Relaxed structures from a DFT study of Ni(Me-amd) adsorbed on Si-terminated NiSi2(111) precovered with 15.6 Ni per nm²

They can include metastable forms and reference structures, such as a clean host or a free molecule. Learned potentials proposed many of the starting structures, and made any amorphous part.

A slab (C4H9N2Ni55Si72), relaxed in rev-vdW-DF2 with the first 54 atoms held:
142
Lattice="11.5344 0 0 -5.7672 9.9891 0 0 0 30" pbc="T T F"
Si 0 2.22 6
Si 3.845 2.22 6
Si 7.69 2.22 6
Si -1.922 5.55 6
Si 1.922 5.55 6
Si 5.767 5.55 6
Si -3.845 8.879 6
Si 0 8.879 6
Si 3.845 8.879 6
Ni 1.922 1.11 6.785
Ni 5.767 1.11 6.785
Ni 9.612 1.11 6.785
Ni 0 4.44 6.785
Ni 3.845 4.44 6.785
Ni 7.69 4.44 6.785
Ni -1.922 7.769 6.785
Ni 1.922 7.769 6.785
Ni 5.767 7.769 6.785
Si 0 0 7.57
Si 3.845 0 7.57
Si 7.69 0 7.57
Si -1.922 3.33 7.57
Si 1.922 3.33 7.57
Si 5.767 3.33 7.57
Si -3.845 6.659 7.57
Si 0 6.659 7.57
Si 3.845 6.659 7.57
Si 1.922 1.11 9.139
Si 5.767 1.11 9.139
Si 9.612 1.11 9.139
Si 0 4.44 9.139
Si 3.845 4.44 9.139
Si 7.69 4.44 9.139
Si -1.922 7.769 9.139
Si 1.922 7.769 9.139
Si 5.767 7.769 9.139
Ni 0 0 9.924
Ni 3.845 0 9.924
Ni 7.69 0 9.924
Ni -1.922 3.33 9.924
Ni 1.922 3.33 9.924
Ni 5.767 3.33 9.924
Ni -3.845 6.659 9.924
Ni 0 6.659 9.924
Ni 3.845 6.659 9.924
Si 0 2.22 10.709
Si 3.845 2.22 10.709
Si 7.69 2.22 10.709
Si -1.922 5.55 10.709
Si 1.922 5.55 10.709
Si 5.767 5.55 10.709
Si -3.845 8.879 10.709
Si 0 8.879 10.709
Si 3.845 8.879 10.709
Si -1.912 3.324 12.286
Si 1.938 3.322 12.293
Si 5.778 3.322 12.285
Si -3.832 6.653 12.288
Si 0.013 6.652 12.289
Si 3.857 6.651 12.284
Si -5.752 9.983 12.286
Si -1.91 9.984 12.278
Si 1.936 9.984 12.282
Ni 0.007 2.215 13.037
Ni 3.866 2.203 13.049
Ni 7.698 2.214 13.043
Ni -1.908 5.538 13.043
Ni 1.938 5.546 13.045
Ni 5.775 5.543 13.038
Ni -3.828 8.877 13.038
Ni 0.01 8.883 13.036
Ni 3.859 8.869 13.035
Si 1.93 1.109 13.925
Si 9.62 1.097 13.918
Si 0.02 4.434 13.931
Si 3.852 4.423 13.929
Si 7.699 4.438 13.924
Si -1.915 7.754 13.922
Si 1.933 7.767 13.927
Si 5.788 7.769 13.92
Si 5.787 1.111 13.975
Si -0.016 8.868 15.342
Si -0.008 2.221 15.39
Si 3.857 2.183 15.403
Si 7.73 2.227 15.385
Si -1.89 5.514 15.403
Si 1.941 5.558 15.408
Si 5.76 5.554 15.378
Si -3.816 8.896 15.396
Si 3.868 8.854 15.384
Ni 1.905 1.122 16.169
Ni 9.635 1.078 16.159
Ni 0.045 4.42 16.177
Ni 3.856 4.4 16.168
Ni 7.688 4.447 16.165
Ni -1.931 7.727 16.168
Ni 1.929 7.784 16.172
Ni 5.814 7.77 16.158
Ni 5.825 1.121 16.257
Ni -0.021 8.886 17.521
Ni 3.868 2.143 17.625
Ni -0.003 2.222 17.617
Ni 7.728 2.221 17.601
Ni -1.882 5.533 17.629
Ni 1.932 5.582 17.637
Ni 5.761 5.559 17.59
Ni -3.791 8.911 17.621
Ni 3.867 8.857 17.602
Si 5.778 3.304 17.976
Si 7.694 0.002 18.065
Si 1.948 3.328 18.105
Si -3.834 6.659 18.074
Si -5.746 9.983 18.136
Si -1.91 3.326 18.281
Si 0.018 6.682 18.328
Si 3.861 6.657 18.257
Si -1.864 9.983 18.439
Ni 1.931 1.118 18.739
Ni 9.622 1.086 18.717
Ni 0.032 4.433 18.74
Ni 3.87 4.41 18.695
Ni 7.681 4.444 18.706
Ni -1.928 7.75 18.744
Ni 5.799 7.772 18.719
Ni 1.937 7.813 18.753
Ni 5.843 1.12 18.974
Ni -0.044 8.748 19.846
H 5.244 3.378 20.812
N 6.183 1.51 20.85
H 7.015 3.475 20.913
C 6.127 2.902 21.268
N 0.695 9.281 21.45
C 6.629 0.599 21.717
H 0.913 7.282 22.006
H 6.044 3.025 22.358
C 1.242 8.27 22.351
H 2.347 8.27 22.356
H 7.835 1.98 22.868
C 7.337 1.011 22.987
H 8.1 0.273 23.258
H 0.884 8.402 23.386
H 6.636 1.087 23.834

A slab (C4H9N2Ni55Si72), relaxed in rev-vdW-DF2 with the first 54 atoms held:
142
Lattice="11.5344 0 0 -5.7672 9.9891 0 0 0 30" pbc="T T F"
Si 0 2.22 6
Si 3.845 2.22 6
Si 7.69 2.22 6
Si -1.922 5.55 6
Si 1.922 5.55 6
Si 5.767 5.55 6
Si -3.845 8.879 6
Si 0 8.879 6
Si 3.845 8.879 6
Ni 1.922 1.11 6.785
Ni 5.767 1.11 6.785
Ni 9.612 1.11 6.785
Ni 0 4.44 6.785
Ni 3.845 4.44 6.785
Ni 7.69 4.44 6.785
Ni -1.922 7.769 6.785
Ni 1.922 7.769 6.785
Ni 5.767 7.769 6.785
Si 0 0 7.57
Si 3.845 0 7.57
Si 7.69 0 7.57
Si -1.922 3.33 7.57
Si 1.922 3.33 7.57
Si 5.767 3.33 7.57
Si -3.845 6.659 7.57
Si 0 6.659 7.57
Si 3.845 6.659 7.57
Si 1.922 1.11 9.139
Si 5.767 1.11 9.139
Si 9.612 1.11 9.139
Si 0 4.44 9.139
Si 3.845 4.44 9.139
Si 7.69 4.44 9.139
Si -1.922 7.769 9.139
Si 1.922 7.769 9.139
Si 5.767 7.769 9.139
Ni 0 0 9.924
Ni 3.845 0 9.924
Ni 7.69 0 9.924
Ni -1.922 3.33 9.924
Ni 1.922 3.33 9.924
Ni 5.767 3.33 9.924
Ni -3.845 6.659 9.924
Ni 0 6.659 9.924
Ni 3.845 6.659 9.924
Si 0 2.22 10.709
Si 3.845 2.22 10.709
Si 7.69 2.22 10.709
Si -1.922 5.55 10.709
Si 1.922 5.55 10.709
Si 5.767 5.55 10.709
Si -3.845 8.879 10.709
Si 0 8.879 10.709
Si 3.845 8.879 10.709
Si -1.915 3.325 12.299
Si 1.933 3.323 12.281
Si 5.786 3.321 12.284
Si -3.829 6.651 12.283
Si 0.008 6.653 12.287
Si 3.863 6.652 12.291
Si -5.757 9.983 12.286
Si -1.911 9.983 12.283
Si 1.934 9.986 12.281
Ni 0.02 2.212 13.04
Ni 3.86 2.22 13.034
Ni 1.929 5.535 13.035
Ni 5.797 5.537 13.041
Ni -3.836 8.864 13.037
Ni 0.013 8.879 13.039
Ni 3.854 8.883 13.037
Ni 7.691 2.201 13.057
Ni -1.914 5.556 13.055
Si 1.944 1.094 13.908
Si 9.625 1.118 13.935
Si -0.006 4.433 13.93
Si 3.863 4.45 13.91
Si 7.723 4.412 13.947
Si 1.946 7.753 13.907
Si 5.762 7.76 13.917
Si 5.767 1.109 13.966
Si -1.91 7.773 13.954
Si 0.066 8.86 15.347
Si 0.047 2.208 15.393
Si 7.679 2.162 15.435
Si 3.836 2.269 15.363
Si 1.895 5.51 15.387
Si 5.842 5.525 15.386
Si -1.913 5.586 15.431
Si -3.87 8.837 15.376
Si 3.843 8.923 15.397
Ni 1.97 1.067 16.145
Ni 3.882 4.497 16.147
Ni 1.989 7.716 16.147
Ni 5.7 1.109 16.238
Ni 9.655 1.153 16.183
Ni -0.033 4.41 16.177
Ni 7.765 4.369 16.193
Ni 5.723 7.736 16.155
Ni -1.895 7.832 16.216
Ni 0.1 8.885 17.521
Ni 0.028 2.218 17.62
Ni 3.837 2.271 17.571
Ni 1.889 5.514 17.606
Ni 5.846 5.529 17.601
Ni -3.883 8.83 17.587
Ni 3.827 8.947 17.621
Si 3.841 0.009 17.747
Ni 7.638 2.085 17.683
Ni -1.903 5.643 17.674
Si 3.897 6.642 17.93
Si 9.598 3.331 18.041
Si 5.785 3.281 18.141
Si -5.761 9.985 18.211
Si 1.929 3.328 18.304
Si -3.811 6.672 18.349
Si 0.01 6.697 18.373
Si 1.901 9.955 18.641
Ni 1.958 1.08 18.66
Ni -0.021 4.437 18.735
Ni 7.713 4.404 18.716
Ni 3.874 4.463 18.689
Ni 2.029 7.703 18.682
Ni 5.749 7.755 18.717
Ni 9.625 1.132 18.756
Ni -1.912 7.956 18.861
Ni 5.612 1.014 18.952
Ni 0.221 8.593 19.849
N 4.718 1.012 20.706
N -1.412 8.696 20.836
H 3.739 2.904 20.907
H 5.501 2.9 21.136
C -1.695 9.98 21.244
C 4.585 2.328 21.334
H -1.393 6.671 21.37
H -2.938 7.466 21.728
C -1.844 7.604 21.73
H 2.556 1.186 22.215
H -3.546 9.432 22.183
C 3.014 0.194 22.299
H 4.458 2.26 22.425
H -1.507 7.774 22.767
H 3.423 0.089 23.317

A slab (C4H9N2Ni55Si72), relaxed in rev-vdW-DF2 with the first 54 atoms held:
142
Lattice="11.5344 0 0 -5.7672 9.9891 0 0 0 30" pbc="T T F"
Si 0 2.22 6
Si 3.845 2.22 6
Si 7.69 2.22 6
Si -1.922 5.55 6
Si 1.922 5.55 6
Si 5.767 5.55 6
Si -3.845 8.879 6
Si 0 8.879 6
Si 3.845 8.879 6
Ni 1.922 1.11 6.785
Ni 5.767 1.11 6.785
Ni 9.612 1.11 6.785
Ni 0 4.44 6.785
Ni 3.845 4.44 6.785
Ni 7.69 4.44 6.785
Ni -1.922 7.769 6.785
Ni 1.922 7.769 6.785
Ni 5.767 7.769 6.785
Si 0 0 7.57
Si 3.845 0 7.57
Si 7.69 0 7.57
Si -1.922 3.33 7.57
Si 1.922 3.33 7.57
Si 5.767 3.33 7.57
Si -3.845 6.659 7.57
Si 0 6.659 7.57
Si 3.845 6.659 7.57
Si 1.922 1.11 9.139
Si 5.767 1.11 9.139
Si 9.612 1.11 9.139
Si 0 4.44 9.139
Si 3.845 4.44 9.139
Si 7.69 4.44 9.139
Si -1.922 7.769 9.139
Si 1.922 7.769 9.139
Si 5.767 7.769 9.139
Ni 0 0 9.924
Ni 3.845 0 9.924
Ni 7.69 0 9.924
Ni -1.922 3.33 9.924
Ni 1.922 3.33 9.924
Ni 5.767 3.33 9.924
Ni -3.845 6.659 9.924
Ni 0 6.659 9.924
Ni 3.845 6.659 9.924
Si 0 2.22 10.709
Si 3.845 2.22 10.709
Si 7.69 2.22 10.709
Si -1.922 5.55 10.709
Si 1.922 5.55 10.709
Si 5.767 5.55 10.709
Si -3.845 8.879 10.709
Si 0 8.879 10.709
Si 3.845 8.879 10.709
Si -1.912 3.324 12.286
Si 1.938 3.322 12.293
Si 5.778 3.322 12.285
Si -3.833 6.653 12.288
Si 0.012 6.652 12.289
Si 3.856 6.651 12.284
Si -5.753 9.983 12.286
Si -1.911 9.984 12.279
Si 1.935 9.984 12.282
Ni 0.006 2.215 13.037
Ni 3.866 2.204 13.049
Ni 7.697 2.213 13.043
Ni -1.909 5.538 13.043
Ni 1.938 5.546 13.045
Ni 5.775 5.543 13.038
Ni -3.828 8.877 13.038
Ni 0.009 8.883 13.036
Ni 3.859 8.869 13.035
Si 1.929 1.109 13.925
Si 9.62 1.097 13.919
Si 0.02 4.434 13.931
Si 3.851 4.423 13.929
Si 7.699 4.437 13.925
Si -1.916 7.755 13.922
Si 1.932 7.767 13.927
Si 5.787 7.769 13.92
Si 5.786 1.111 13.975
Si -0.016 8.867 15.342
Si -0.008 2.221 15.389
Si 3.856 2.183 15.403
Si 7.728 2.225 15.386
Si -1.892 5.515 15.403
Si 1.94 5.557 15.408
Si 5.76 5.554 15.378
Si -3.817 8.895 15.395
Si 3.867 8.855 15.384
Ni 1.905 1.121 16.168
Ni 9.635 1.079 16.16
Ni 0.043 4.42 16.177
Ni 3.856 4.4 16.168
Ni 7.687 4.446 16.165
Ni -1.932 7.727 16.168
Ni 1.929 7.783 16.173
Ni 5.811 7.77 16.159
Ni 5.823 1.121 16.257
Ni -0.021 8.885 17.521
Ni 3.866 2.144 17.625
Ni -0.003 2.222 17.617
Ni 7.726 2.219 17.602
Ni -1.884 5.534 17.629
Ni 1.93 5.581 17.637
Ni 5.761 5.559 17.59
Ni -3.793 8.91 17.621
Ni 3.864 8.857 17.602
Si 5.777 3.303 17.976
Si 7.692 0.002 18.073
Si 1.946 3.328 18.108
Si -3.836 6.659 18.077
Si -5.748 9.982 18.136
Si -1.912 3.326 18.278
Si 0.016 6.682 18.326
Si 3.86 6.656 18.254
Si -1.866 9.983 18.432
Ni 1.93 1.117 18.738
Ni 9.621 1.087 18.718
Ni 0.029 4.433 18.74
Ni 3.869 4.41 18.695
Ni 7.68 4.443 18.705
Ni -1.929 7.75 18.744
Ni 5.797 7.771 18.72
Ni 1.935 7.811 18.754
Ni 5.839 1.12 18.976
Ni -0.045 8.748 19.845
H 5.222 3.38 20.802
N 6.16 1.512 20.855
H 6.991 3.477 20.927
C 6.099 2.904 21.271
N 0.666 9.283 21.46
C 6.593 0.601 21.73
H 0.876 7.284 22.019
H 6.001 3.028 22.36
C 1.196 8.272 22.371
H 2.301 8.273 22.399
H 7.781 1.981 22.9
C 7.276 1.015 23.013
H 8.029 0.274 23.304
H 0.817 8.402 23.398
H 6.557 1.099 23.844

A slab (C4H9N2Ni55Si72), relaxed in rev-vdW-DF2 with the first 54 atoms held:
142
Lattice="11.5344 0 0 -5.7672 9.9891 0 0 0 30" pbc="T T F"
Si 0 2.22 6
Si 3.845 2.22 6
Si 7.69 2.22 6
Si -1.922 5.55 6
Si 1.922 5.55 6
Si 5.767 5.55 6
Si -3.845 8.879 6
Si 0 8.879 6
Si 3.845 8.879 6
Ni 1.922 1.11 6.785
Ni 5.767 1.11 6.785
Ni 9.612 1.11 6.785
Ni 0 4.44 6.785
Ni 3.845 4.44 6.785
Ni 7.69 4.44 6.785
Ni -1.922 7.769 6.785
Ni 1.922 7.769 6.785
Ni 5.767 7.769 6.785
Si 0 0 7.57
Si 3.845 0 7.57
Si 7.69 0 7.57
Si -1.922 3.33 7.57
Si 1.922 3.33 7.57
Si 5.767 3.33 7.57
Si -3.845 6.659 7.57
Si 0 6.659 7.57
Si 3.845 6.659 7.57
Si 1.922 1.11 9.139
Si 5.767 1.11 9.139
Si 9.612 1.11 9.139
Si 0 4.44 9.139
Si 3.845 4.44 9.139
Si 7.69 4.44 9.139
Si -1.922 7.769 9.139
Si 1.922 7.769 9.139
Si 5.767 7.769 9.139
Ni 0 0 9.924
Ni 3.845 0 9.924
Ni 7.69 0 9.924
Ni -1.922 3.33 9.924
Ni 1.922 3.33 9.924
Ni 5.767 3.33 9.924
Ni -3.845 6.659 9.924
Ni 0 6.659 9.924
Ni 3.845 6.659 9.924
Si 0 2.22 10.709
Si 3.845 2.22 10.709
Si 7.69 2.22 10.709
Si -1.922 5.55 10.709
Si 1.922 5.55 10.709
Si 5.767 5.55 10.709
Si -3.845 8.879 10.709
Si 0 8.879 10.709
Si 3.845 8.879 10.709
Si -1.911 3.32 12.287
Si 1.936 3.323 12.286
Si 5.78 3.323 12.288
Si -3.833 6.653 12.284
Si 0.013 6.65 12.282
Si 3.856 6.654 12.286
Si -5.757 9.979 12.294
Si -1.911 9.982 12.289
Si 1.937 9.981 12.278
Ni 0.017 2.216 13.038
Ni 3.853 2.215 13.043
Ni 7.705 2.206 13.039
Ni -1.916 5.542 13.036
Ni 1.935 5.545 13.043
Ni 5.782 5.546 13.038
Ni -3.832 8.866 13.045
Ni 0.022 8.87 13.035
Ni 3.843 8.87 13.05
Si 1.933 1.095 13.931
Si 5.775 1.112 13.922
Si 9.633 1.104 13.927
Si 0.006 4.438 13.919
Si 3.861 4.435 13.925
Si 7.702 4.421 13.921
Si -1.905 7.761 13.927
Si 5.77 7.773 13.93
Si 1.937 7.752 13.975
Si 0.027 8.9 15.342
Si 0.037 2.227 15.391
Si 3.826 2.215 15.402
Si 7.718 2.183 15.396
Si -1.93 5.543 15.384
Si 1.935 5.513 15.386
Si 5.803 5.557 15.38
Si -3.822 8.856 15.408
Si 3.828 8.891 15.405
Ni 1.922 1.078 16.176
Ni 5.766 1.141 16.167
Ni 9.671 1.122 16.171
Ni -0.007 4.438 16.16
Ni 3.888 4.443 16.165
Ni 7.703 4.397 16.159
Ni -1.876 7.759 16.172
Ni 5.756 7.785 16.17
Ni 1.936 7.714 16.258
Ni 0.05 8.898 17.521
Ni 0.034 2.224 17.619
Ni 3.834 2.198 17.628
Ni 7.714 2.156 17.622
Ni -1.929 5.546 17.603
Ni 1.927 5.518 17.602
Ni 5.811 5.554 17.591
Ni -3.8 8.854 17.637
Ni 3.788 8.899 17.628
Si 3.844 6.663 17.977
Si -1.911 3.315 18.127
Si 5.787 3.324 18.075
Si 0.026 6.659 18.071
Si 5.776 9.97 18.107
Si 1.943 3.324 18.291
Si -3.827 6.649 18.272
Si -1.884 9.965 18.301
Si 1.916 9.943 18.46
Ni 1.927 1.085 18.74
Ni 5.776 1.127 18.742
Ni 9.639 1.102 18.74
Ni -0.002 4.445 18.719
Ni 3.88 4.45 18.703
Ni 7.704 4.409 18.722
Ni 5.752 7.765 18.697
Ni -1.866 7.743 18.751
Ni 1.921 7.698 18.98
Ni -0.066 8.986 19.846
H 4.176 7.07 20.815
H 3.357 5.496 20.912
N 2.089 7.213 20.858
C 3.317 6.551 21.272
N 0.043 8.109 21.463
C 1.085 7.303 21.732
H -1.78 8.953 22.029
H 3.468 6.556 22.361
H -1.661 7.221 22.404
C -1.096 8.17 22.377
H 1.657 5.571 22.896
C 1.089 6.5 23.012
H 0.067 6.234 23.304
H -0.787 8.426 23.404
H 1.531 7.071 23.845

A slab (C4H9N2Ni55Si72), relaxed in rev-vdW-DF2 with the first 54 atoms held:
142
Lattice="11.5344 0 0 -5.7672 9.9891 0 0 0 30" pbc="T T F"
Si 0 2.22 6
Si 3.845 2.22 6
Si 7.69 2.22 6
Si -1.922 5.55 6
Si 1.922 5.55 6
Si 5.767 5.55 6
Si -3.845 8.879 6
Si 0 8.879 6
Si 3.845 8.879 6
Ni 1.922 1.11 6.785
Ni 5.767 1.11 6.785
Ni 9.612 1.11 6.785
Ni 0 4.44 6.785
Ni 3.845 4.44 6.785
Ni 7.69 4.44 6.785
Ni -1.922 7.769 6.785
Ni 1.922 7.769 6.785
Ni 5.767 7.769 6.785
Si 0 0 7.57
Si 3.845 0 7.57
Si 7.69 0 7.57
Si -1.922 3.33 7.57
Si 1.922 3.33 7.57
Si 5.767 3.33 7.57
Si -3.845 6.659 7.57
Si 0 6.659 7.57
Si 3.845 6.659 7.57
Si 1.922 1.11 9.139
Si 5.767 1.11 9.139
Si 9.612 1.11 9.139
Si 0 4.44 9.139
Si 3.845 4.44 9.139
Si 7.69 4.44 9.139
Si -1.922 7.769 9.139
Si 1.922 7.769 9.139
Si 5.767 7.769 9.139
Ni 0 0 9.924
Ni 3.845 0 9.924
Ni 7.69 0 9.924
Ni -1.922 3.33 9.924
Ni 1.922 3.33 9.924
Ni 5.767 3.33 9.924
Ni -3.845 6.659 9.924
Ni 0 6.659 9.924
Ni 3.845 6.659 9.924
Si 0 2.22 10.709
Si 3.845 2.22 10.709
Si 7.69 2.22 10.709
Si -1.922 5.55 10.709
Si 1.922 5.55 10.709
Si 5.767 5.55 10.709
Si -3.845 8.879 10.709
Si 0 8.879 10.709
Si 3.845 8.879 10.709
Si -1.906 3.324 12.28
Si 1.932 3.322 12.299
Si 5.776 3.324 12.288
Si 0.014 6.65 12.282
Si -3.833 6.654 12.291
Si 3.856 6.654 12.284
Si -5.754 9.983 12.285
Si -1.914 9.985 12.284
Si 1.937 9.983 12.282
Ni 3.858 2.207 13.048
Ni 7.711 2.219 13.034
Ni -1.901 5.537 13.037
Ni 5.77 5.542 13.041
Ni -3.828 8.882 13.044
Ni 0.01 8.869 13.03
Ni 3.858 8.873 13.042
Ni -0.002 2.206 13.051
Ni 1.937 5.554 13.05
Si 1.924 1.114 13.944
Si 5.789 1.107 13.913
Si 0.026 4.425 13.932
Si 3.844 4.422 13.939
Si 7.702 4.45 13.913
Si -1.926 7.751 13.918
Si 5.796 7.765 13.924
Si 9.616 1.096 13.965
Si 1.935 7.77 13.953
Si -0.044 8.864 15.33
Si -0.025 2.201 15.412
Si 3.865 2.182 15.419
Si 7.715 2.263 15.364
Si -1.871 5.513 15.391
Si 5.746 5.533 15.391
Si 1.94 5.568 15.413
Si 3.891 8.844 15.369
Si -3.817 8.921 15.418
Ni 5.832 1.108 16.152
Ni 9.587 1.069 16.239
Ni 1.903 1.15 16.193
Ni 0.058 4.401 16.175
Ni 3.831 4.398 16.183
Ni 7.703 4.485 16.151
Ni -1.957 7.716 16.163
Ni 5.844 7.744 16.164
Ni 1.922 7.812 16.219
Ni -0.063 8.874 17.502
Ni 7.712 2.268 17.572
Ni -1.876 5.535 17.615
Ni 5.755 5.533 17.612
Ni 1.934 5.612 17.645
Ni 3.913 8.826 17.563
Ni 3.87 2.14 17.656
Ni -0.062 2.178 17.65
Ni -3.774 8.931 17.657
Si 1.934 9.985 17.72
Si -3.817 6.662 18.038
Si 1.917 3.325 18.062
Si 5.771 3.316 18.19
Si 9.615 3.303 18.236
Si 5.77 9.981 18.215
Si 0.042 6.685 18.258
Si 3.857 6.651 18.273
Si -1.886 9.981 18.623
Ni 5.857 1.08 18.701
Ni 0.019 4.433 18.719
Ni 3.832 4.413 18.718
Ni 7.702 4.45 18.708
Ni 5.81 7.757 18.703
Ni 1.911 1.133 18.758
Ni -1.896 7.737 18.765
Ni 1.985 7.921 18.832
Ni 9.475 0.959 18.868
Ni 0.005 8.879 19.838
N 8.878 0.598 20.687
N 1.777 8.588 20.681
H 10.241 2.163 21.002
H 1.438 6.537 21.043
C 2.291 9.744 21.277
C 9.361 1.733 21.494
H 8.595 2.526 21.564
C 1.737 7.425 21.613
H 2.743 7.241 22.029
H 1.025 7.551 22.443
H 9.658 1.424 22.508
C 7.613 0.024 22.702
H 7.403 1.092 22.839
H 0.933 9.46 22.94
H 2.619 9.729 23.434
